| Compound | System | Method | Remark | Result |
|---|---|---|---|---|
| gaseous GeCp(OH) | name: (cyclopentadienyl)(hydroxo)germanium | ωB97M-V//ωB97X-D3(BJ) | not checked against measurements | vertical ionization energy 8.76 eV; adiabatic ionization energy (the cation is rearranged) 8.19 eV; adiabatic electron affinity (the anion is rearranged) 0.27 eV; anion vertical detachment energy (the anion is rearranged) 0.86 eV |
| non-crystalline In–Ga–Zn oxide with [In]:[Ga]:[Zn] = 2:1:1 | O atom (bonded to 2 In and 1 Ga; 3.86 Å from the defect) at interstitial H (charge +1; as a hydroxyl; nearest metals In at 2.4 Å, In at 2.5 Å, Ga at 2.6 Å, In at 2.8 Å and In at 3.0 Å) | LAK on r2SCAN geometries | such values missed their lab check; a learned potential made the glass | quadrupole coupling C_Q of ¹⁷O 4.23 MHz |
| interstitial N$_2$ molecule in amorphous In-Ga-Zn oxide (In:Ga:Zn = 5:1:6) | at a site beside a void where it rests at charge 0 as an N2 molecule, with N bonded to no metal, and N bonded to Zn at 2.32 Å, Fermi level at the conduction band minimum, against N2 gas | DD-PBE0 | a learned potential made the glass; not checked against measurements; without dispersion; one site in one model | formation energy (charge 0) 1.58 eV |
| bare amorphous HfO$_2$ surface | reaction HfCl4 → HfCl3* + Cl*, 1.19 nm² cell, gas at 10 Pa | transition-state theory on r2SCAN+rVV10 | this method missed its lab check on sticking probabilities; an unconfirmed saddle; one patch of a glass that a learned potential made; other bonds change too; the adsorbed molecule has a nearly broken bond; with estimated vibrations | Arrhenius activation energy of the reaction from the adsorbed state (250 °C) 0.08 eV; log10 of the prefactor of the reaction from the adsorbed state in s⁻¹ (250 °C) 13.2; log10 of the rate constant of the reaction from the adsorbed state in s⁻¹ (250 °C) 12.5; log10 of the forward rate per site in s⁻¹, ignoring the reverse reaction (250 °C) 4.1 |
| surface-bound SiH$_3$SiH$_2$SiH$_2$ on silicon-terminated C54-TiSi$_2$(111) | - | rev-vdW-DF2 | this method missed its lab check | formation energy (against SiH4(g) and H2(g)) -0.80 eV |
| w-Al$_{0.67}$Sc$_{0.33}$N(0001) capacitor (Pt(111) electrodes, shorted, V = 0) | 8 cation planes thick, ordered alloy with zigzag chains of the rarer cation, fcc Pt strained to fit the film, abrupt single-domain model, with Si in place of all the outermost cations at its top interface, polarized toward the top interface, at the interface that the polarization points toward | r2SCAN+rVV10 | not checked against measurements; an electrode reconstructed; the film reconstructed here | distance from the film's outermost cations to the electrode's first plane 1.69 Å; buckling of the electrode's first plane 1.72 Å; Bader charge of the nearer half of the electrode -9.53 e/nm²; mean Bader charge of the film's outermost N -2.18 e; greatest height of the film's N beyond its outermost cations -0.53 Å |
| gaseous IrO2⁺ | singlet, cation of: iridium dioxide | B2GP-PLYP-D3(BJ)//ωB97X-D3(BJ) | - | electronic energy of the triplet relative to the singlet 1.50 eV |
| gas-phase reaction cyclo[CH(SiH3)CHCHCHCH] → CpH + SiH2 | - | PBE0-D3(BJ) | not checked against measurements | reaction enthalpy at 298 K 256.4 kJ/mol; reaction entropy at 298 K and 1 bar 153 J/(mol K) |